Simulation summary

Formula; Space group; System; Functional; Remark; Result
hexagonal gallium nitride; -; Ca-Si pair (Ca(Ga)–Si(Ga)), net spin 1 μB at charge +1 and 0 μB at charge 0; DD-r2SCAN + one-dimensional multiphonon theory with HSE06 coupling; "from an extrapolated curve; such values missed their lab check badly, and real capture can be far faster"; direct multiphonon hole capture cross-section at 300 K, charge state 0 2.8e-14 cm²
4H-silicon carbide; P6₃mc; Si-vacancy pair (Si(C)–V(C)), on the quasi-cubic site of C and the quasi-cubic site of C, net spin 0 μB at charge +2 and 1 μB at charge +1; HISS + one-dimensional multiphonon theory with HSE06 coupling; such values missed their lab check badly, and real capture can be far faster; direct multiphonon hole capture cross-section at 300 K, charge state +1 2.5e-20 cm²
monoclinic hafnia; P2₁/c; C-Sn pair (C(O)–Sn(Hf)), on the O site with 3 Hf neighbours at a mean 2.08 Å, net spin 0 μB at charge +2 and 1 μB at charge +1, in a metastable form at charge +2; HSE06 + one-dimensional multiphonon theory; "a lower electronic state was found; one charge is never the lowest (negative U); the host also self-traps holes; depends on where the coupling is taken; such values missed their lab check badly, and real capture can be far faster"; "direct multiphonon hole capture cross-section at 300 K, charge state +1 8.5e-24 cm²; direct multiphonon hole capture cross-section at 450 K, charge state +1 6.9e-23 cm²; hole capture coefficient C_p at 300 K by direct multiphonon capture, initial charge state +1 5.6e-17 cm³/s; local Arrhenius activation energy of the cross-section for capturing a hole at charge +1, near 300 K 0.13 eV"
ordered Hf₀.₅Zr₀.₅O₂; Pc; Sr atom occupying a Hf lattice site (Sr(Hf)), net spin 1 μB at charge +1 and 0 μB at charge 0; r2SCAN + one-dimensional multiphonon theory with HSE06 coupling; "the same atoms are lower as another defect; the host also self-traps holes; from an extrapolated curve; such values missed their lab check badly, and real capture can be far faster"; direct multiphonon hole capture cross-section at 300 K, charge state 0 9.6e-18 cm²